Within r2SCAN meta-GGA, Y2IrAg (Fm-3m) is found to have a bulk modulus B of 105 GPa.